Calculated properties

Compound	Space group	Functional	ΔE (vs. P1 phase) [meV atom⁻¹]
SiO2	P6222, no. 180	DFT (PBEsol)	-28.72